Computed values

## Ag₂Pd₉Sc [P4/mmm], Cu_Ag, 1 in every 8 substituted
DFT-PBEsol results
DOS near EF (about ±0.4 eV): 0.862 states/eV per atom